First-principles data

| crystal | system | method | remark | result |
|---|---|---|---|---|
| hydroxylated wurtzite-phase ZnO(0001) surface, with 5.6 bridging OH per nm² | reaction O-ZnCl* + H2O → O-Zn(OH)* + HCl (co-reactant's ligand exchange; following O-H* + ZnCl2 → O-ZnCl* + HCl; the grafted Zn is bonded to one O and one OH of the surface), lateral cell size 1.08 nm² | RPBE//r²SCAN+rVV10 | not checked against measurements; includes a rearrangement of the surface; the polar slab has an unscreened field; the reference surface relaxed to a lower form; the surface rearranged as it relaxed | E$_{ads}$ before reaction (negative = bound) -0.81 eV |
| a-SiO$_{2}$ surface at a coverage of 4.1 F nm⁻² | etch step (*O)3SiF + CF2(g) → (*O)2SiF-CF2-*O (CF2 inserting into the Si-O back bond), reacting Si (initial bonds F 1.56, O 1.61, O 1.62, O 1.64 Å, 1.62 Å bond broken), 1.45 nm² cell area | r²SCAN+rVV10 | not checked against measurements; one patch of a glass that a learned potential made; one site of one small amorphous model; the surface is metastable, as it has a lower form | E$_{ads}$ of the reactant (negative if bound) -0.35 eV; reaction energy from separated reactants to product -1.39 eV |
| F-terminated Ge(100)-(2×1) (one F per dimer atom) | etch step (*Ge)2(*GeF)GeF + Cl2(g) → (*Ge)2GeClF + *GeClF (Cl2 breaking the Ge-Ge dimer bond), 1.28 nm² slab model | r²SCAN+rVV10 | not checked against measurements | E$_{ads}$ of the reactant (negative if bound) -0.27 eV; reaction energy from separated reactants to product -3.52 eV |
| a-Si$_{3}$N$_{4}$ with 4.3 NH$_{2}$/nm² and 4.3 NH/nm² | etch step (*N)2SiF2 + HCl(g) → (*N)SiClF2 + *NH (HCl breaking the Si-N back bond; once the site has reacted with 1 HF), Si site, starting coordination 2 F (1.59, 1.60 Å) + 2 N (1.71, 1.73 Å), rupture of the 1.71 Å bond, lateral cell area 1.16 nm² | RPBE//r²SCAN+rVV10 | not checked against measurements; a proton is already shared or passed in the adsorbed state; one patch of a glass that a learned potential made; one site of one small amorphous model; the surface is metastable, as it has a lower form | E$_{ads}$ of the reactant (negative if bound) -0.39 eV |
| 3C-SiC(001)-2×1 with H on all other surface sites | reaction SiH2(g) + CH3* → CH2(SiH3)* (insertion in a surface bond) at a surface Si atom, Si-H at a neighbouring site, 1.52 nm² periodic surface cell | RPBE//r²SCAN+rVV10 | not checked against measurements; a structure isn't fully relaxed | reactant adsorption energy (negative if bound) 0.00 eV; reaction energy relative to the separated reactants -2.09 eV |
| Si(111) with one H bonded to every outermost Si atom | etch step Cl2(g) → Cl (on a further Si) + Cl (on its neighbour Si), with the surface's Si-Si and Si-Si parted, and Si-H formed (the first reaction of Cl2 near the Si-Si back bond of (*Si)3SiH), A = 1.15 nm² per surface cell | r²SCAN+rVV10 | not checked against measurements | reactant adsorption energy before reaction (negative means binding) -0.23 eV; reaction energy from the separated reactants to the product -1.04 eV |
| hydroxylated monoclinic HfO2(-111), with 2.3 terminal OH, 2.3 bridging OH and 2.3 H2O per nm² | reaction O-H* + AlMe2(OiPr) → O-AlMe(OiPr)* + CH4 (first ligand exchange), 1.31 nm² cell | ωB97M-V//r²SCAN+rVV10 | not checked against measurements; other bonds change too | reactant adsorption energy (negative if bound) -2.57 eV |
| fluorinated α-Al$_{2}$O$_{3}$(0001) with 15.3 F/nm² | ligand transfer F* + SiCl4 → Cl* + SiFCl3, which hands Cl to a top Al atom (originally bonded to 3 O and 3 F; already with 2 Cl in place of as many F), A = 1.37 nm² per surface cell | RPBE//r²SCAN+rVV10 | not checked against measurements | reactant adsorption energy before reaction (negative means binding) 0.20 eV |
| LaF$_{3}$(0001) surface | ligand transfer F* + AlCl(CH3)2 → Cl* + AlF(CH3)2, which hands Cl to a top La atom (originally bonded to 9 F; already with 1 Cl in place of as many F), A = 1.33 nm² per surface cell | HSE06-D3(BJ)//r²SCAN+rVV10 | not checked against measurements | reactant adsorption energy before reaction (negative means binding) -1.96 eV |
| hydroxylated rutile SnO$_{2}$(110) with 4.7 on-top OH and 4.7 bridging OH per square nanometre | reaction O-H* + GaCl3 → O-GaCl2* + HCl (first ligand exchange), lateral cell area of 1.29 nm² | RPBE//r²SCAN+rVV10 | not checked against measurements; other bonds change too; sensitive to the slab's thickness | reactant adsorption energy (negative if bound) -0.45 eV |
| otherwise H-passivated Ge(001)-2×1 surface | reaction H2O(g) → OH* + H* (dissociative adsorption; OH goes to the Sn atom and H to the Ge atom) at the two atoms of one dimer (bare Ge and bare Sn), lateral cell area of 2.56 nm² | RPBE//r²SCAN+rVV10 | not checked against measurements | reactant adsorption energy (negative if bound) -0.21 eV; reaction energy relative to the separated reactants -0.42 eV |
| (100) ScF$_{3}$ at the fivefold site | ligand transfer F* + SiCl(CH3)3 → Cl* + SiF(CH3)3, which hands Cl to a top Sc atom (originally bonded to 5 F), A = 1.62 nm² per surface cell | ωB97M-V//r²SCAN+rVV10 | not checked against measurements | reactant adsorption energy before reaction (negative means binding) -1.09 eV; overall reaction energy, separated reactants to separated products -0.39 eV; reaction energy before product desorption, relative to the separated reactants -1.25 eV; energy change on desorption of the gaseous product 0.85 eV |